Calculations on trigonal PdAg [P3m1, No. 156] with HSE06 yield an electronic density of states near the Fermi level (within about 0.2 eV) of 0.471 states/eV per atom and an average electron speed at the Fermi level of 6.056 10⁵ m/s.